ωB97X-D3(BJ) run on the gas-phase abstraction Ti(CH3)2Cp2 + O → Ti(CH2)(CH3)Cp2 + OH finished: S(TS) − S(separated reactants) at 298 K and 1 bar on the triplet path = -118.3 J/(mol K), ZPE correction to ΔH‡ (triplet surface, relative to separated reactants) = -11.9 kJ mol⁻¹
ωB97X-D3(BJ) run on the gas-phase oxidative addition IrCp + CH3OH → IrH(CH3O)Cp finished: ΔS‡(298 K, 1 bar) relative to separated reactants on the singlet surface = -181.3 J/(mol K), zero-point energy of the singlet transition state relative to the separated reactants = -4.3 kJ mol⁻¹
ωB97X-D3(BJ) run on gas-phase abstraction from In(CH3)3 by atomic fluorine to form In(CH2)(CH3)2 and HF finished: Δ‡S at 298 K and 1 bar (doublet PES, referenced to separated reactants) = -128.5 J/(mol K), ZPVE term in the enthalpy barrier for the doublet channel with respect to infinitely separated reactants = -8.9 kJ mol⁻¹
ωB97X-D3(BJ) run on gas-phase ligand-exchange reaction WH3F3 + SiH4 → WH4F2 + SiH3F finished: ΔS‡(298 K, 1 bar) relative to separated reactants on the singlet surface = -151.9 J/(mol K), zero-point energy of the singlet transition state relative to the separated reactants = 8.1 kJ mol⁻¹
ωB97X-D3(BJ) run on (EtCp)Rh(CO)2 + N2H4 gas-phase protolysis to Rh(NH2NH)(CO)2 + EtCpH, EtCpH: 1-ethylcyclopentadiene finished: ΔS‡(298 K, 1 bar) relative to separated reactants on the singlet surface = -168.7 J/(mol K), zero-point energy of the singlet transition state relative to the separated reactants = -5.6 kJ mol⁻¹
ωB97X-D3(BJ) run on protonolysis reaction MoF5 + CH3CH(CH3)OH → Mo(CH3CH(CH3)O)F4 + HF in the gas phase finished: Δ‡S at 298 K and 1 bar (doublet PES, referenced to separated reactants) = -189.8 J/(mol K), ZPVE term in the enthalpy barrier for the doublet channel with respect to infinitely separated reactants = -3.4 kJ mol⁻¹
ωB97X-D3(BJ) run on gas-phase ligand-exchange reaction Ga(C2H5)3 + GeH4 → GaH(C2H5)2 + GeH3CH2CH3 finished: ΔS‡(298 K, 1 bar) relative to separated reactants on the singlet surface = -172.6 J/(mol K), zero-point energy of the singlet transition state relative to the separated reactants = 11.5 kJ mol⁻¹
ωB97X-D3(BJ) run on WOF4 + CH3CH2OH → WO(CH3CH2O)F3 + HF (gas-phase protonolysis) finished: ΔS‡(298 K, 1 bar) relative to separated reactants on the singlet surface = -166.2 J/(mol K), zero-point energy of the singlet transition state relative to the separated reactants = -4.5 kJ mol⁻¹
ωB97X-D3(BJ) run on the gas-phase ligand exchange PtCl2(CO)2 + SiF4 → PtClF(CO)2 + SiClF3 finished: ΔS‡(298 K, 1 bar) relative to separated reactants on the singlet surface = -168.3 J/(mol K), zero-point energy of the singlet transition state relative to the separated reactants = 1.4 kJ mol⁻¹
ωB97X-D3(BJ) run on gas-phase protolysis ScCp2Cl + N2H4 → Sc(NH2NH)CpCl + CpH finished: ΔS‡(298 K, 1 bar) relative to separated reactants on the singlet surface = -181.7 J/(mol K), zero-point energy of the singlet transition state relative to the separated reactants = -12.8 kJ mol⁻¹
ωB97X-D3(BJ) run on the gas-phase abstraction Rh(Me-amd)(CO)2 + CH3 → Rh(CH3NC(CH2)NCH3)(CO)2 + CH4, Me-amd: N,N'-dimethylacetamidinate finished: Δ‡S at 298 K and 1 bar (doublet PES, referenced to separated reactants) = -148.0 J/(mol K), ZPVE term in the enthalpy barrier for the doublet channel with respect to infinitely separated reactants = -1.4 kJ mol⁻¹
ωB97X-D3(BJ) run on AlH(CH3)Cl + H2 → AlH2Cl + CH4 (gas-phase protonolysis) finished: ΔS‡(298 K, 1 bar) relative to separated reactants on the singlet surface = -122.2 J/(mol K), zero-point energy of the singlet transition state relative to the separated reactants = 13.6 kJ mol⁻¹
ωB97X-D3(BJ) run on gas-phase reaction Hf(N(CH3)2)3Cp + Si(NH2)4 → Hf(N(CH3)2)3(NH2) + Si(NH2)3(cyclo[CHCHCHCHCH]), second reactant: a molecular model of an amino group; surface modeled: silicon nitride (remark: another of the model's groups binds in the highest saddle, which may lie too low) finished: ΔS‡(298 K, 1 bar) relative to separated reactants on the singlet surface = -226.1 J/(mol K), zero-point energy of the singlet transition state relative to the separated reactants = 12.1 kJ mol⁻¹
ωB97X-D3(BJ) run on Hf(N(CH3)2)4 + H2O2 → Hf(N(CH3)2)3(OOH) + HN(CH3)2 (gas phase) finished: ΔS‡(298 K, 1 bar) relative to separated reactants on the singlet surface = -185.7 J/(mol K), zero-point energy of the singlet transition state relative to the separated reactants = -0.6 kJ mol⁻¹
ωB97X-D3(BJ) run on RhCl3 + PH3 → Rh(PH2)Cl2 + HCl (gas-phase protonolysis) (remark: a ground state's spin is unsure) finished: ΔS‡(298 K, 1 bar) relative to separated reactants on the singlet surface = -153.1 J/(mol K), zero-point energy of the singlet transition state relative to the separated reactants = 0.2 kJ mol⁻¹
ωB97X-D3(BJ) run on MoCl3F2 + HF → MoCl2F3 + HCl (gas-phase protonolysis) finished: Δ‡S at 298 K and 1 bar (doublet PES, referenced to separated reactants) = -147.3 J/(mol K), ZPVE term in the enthalpy barrier for the doublet channel with respect to infinitely separated reactants = -3.0 kJ mol⁻¹